Computed values

| compound | system | method | remark | Bader partial charge on the reacting W atom in the transition-state structure [e] | Bader partial charge on the reacting C atom in the transition-state structure [e] | Bader partial charge on the reacting H atom in the transition-state structure [e] |
|---|---|---|---|---|---|---|
| bare tungsten(110) | reaction HfCp(NMe2)3 → C11H22HfN3* + H* (by C-H scission; HfCp(NMe2)3 = (cyclopentadienyl)tris(dimethylamido)hafnium) at a full inhibitor layer of 1,3-dimethylimidazol-2-ylidene (bound by IMe → C5H7N2* + ½ H2; 3.4 per nm²), less one molecule per cell,, 1.48 nm² cell | r2SCAN+rVV10 | - | 0.24 | -0.41 | -0.15 |
| amorphous WO$_3$, OH coverage 4.1 nm⁻² (native WOx model) | reaction butanal → C4H7O* + H* (as an enolate), 1.46 nm² cell | r2SCAN+rVV10 | one patch of a glass that a learned potential made | 3.06 | -0.16 | 0.42 |